DFT results

r2SCAN meta-GGA predicts that the 119Sn Mössbauer spectrum of monoclinic SnCu$_{2}$Ba$_{2}$ (C2/c) has a Sn Mössbauer isomer shift with respect to CaSnO$_{3}$ or SnO$_{2}$ of 1.84 mm/s, a Mössbauer quadrupole splitting of tin of -0.68 mm/s, a main component V$_{zz}$ of the EFG tensor at Sn of 8.03 ×10²¹ V/m² and a tin electric field gradient (EFG) asymmetry parameter of 0.31. r2SCAN meta-GGA gives the 119Sn Mössbauer spectrum of monoclinic SnLaF$_{7}$ (P2$_{1}$) a Sn Mössbauer isomer shift with respect to CaSnO$_{3}$ or SnO$_{2}$ of -0.37 mm/s, a Mössbauer quadrupole splitting of tin of 0.13 mm/s, a main component V$_{zz}$ of the EFG tensor at Sn of 1.35 ×10²¹ V/m² and a tin electric field gradient (EFG) asymmetry parameter of 0.97. r2SCAN meta-GGA gives the 119Sn Mössbauer spectrum of In2Ga3Sn2 (P-1) a Sn Mössbauer isomer shift with respect to CaSnO$_{3}$ or SnO$_{2}$ of 2.53 mm/s, a Mössbauer quadrupole splitting of tin of 0.37 mm/s, a main component V$_{zz}$ of the EFG tensor at Sn of -4.46 ×10²¹ V/m² and a tin electric field gradient (EFG) asymmetry parameter of 0.17. r2SCAN meta-GGA predicts that the 119Sn Mössbauer spectrum of hexagonal SnIrY (P-62m) has a Sn Mössbauer isomer shift with respect to CaSnO$_{3}$ or SnO$_{2}$ of 1.62 mm/s, a Mössbauer quadrupole splitting of tin of 0.30 mm/s, a main component V$_{zz}$ of the EFG tensor at Sn of -3.40 ×10²¹ V/m² and a tin electric field gradient (EFG) asymmetry parameter of 0.70. r2SCAN meta-GGA predicts that the 119Sn Mössbauer spectrum of tetragonal IrSnCrO$_{6}$ (P4$_{2}$nm) has a Sn Mössbauer isomer shift with respect to CaSnO$_{3}$ or SnO$_{2}$ of 0.24 mm/s, a Mössbauer quadrupole splitting of tin of -0.63 mm/s, a main component V$_{zz}$ of the EFG tensor at Sn of 7.52 ×10²¹ V/m² and a tin electric field gradient (EFG) asymmetry parameter of 0.27. r²SCAN+rVV10 gives the 119Sn Mössbauer spectrum of Pb2MgSnCl8 (P2/m) a Sn Mössbauer isomer shift with respect to CaSnO$_{3}$ or SnO$_{2}$ of 4.37 mm/s, a Mössbauer quadrupole splitting of tin of -0.37 mm/s, a main component V$_{zz}$ of the EFG tensor at Sn of 4.36 ×10²¹ V/m² and a tin electric field gradient (EFG) asymmetry parameter of 0.29. r2SCAN meta-GGA gives the 119Sn Mössbauer spectrum of orthorhombic SnMgLa (Pnma) a Sn Mössbauer isomer shift with respect to CaSnO$_{3}$ or SnO$_{2}$ of 1.81 mm/s, a Mössbauer quadrupole splitting of tin of -0.97 mm/s, a main component V$_{zz}$ of the EFG tensor at Sn of 11.7 ×10²¹ V/m² and a tin electric field gradient (EFG) asymmetry parameter of 0.13. r2SCAN meta-GGA gives the 119Sn Mössbauer spectrum of Mg3Rh2IrSn3 (P-62m) a Sn Mössbauer isomer shift with respect to CaSnO$_{3}$ or SnO$_{2}$ of 1.69 mm/s, a Mössbauer quadrupole splitting of tin of -1.01 mm/s, a main component V$_{zz}$ of the EFG tensor at Sn of 11.5 ×10²¹ V/m² and a tin electric field gradient (EFG) asymmetry parameter of 0.58.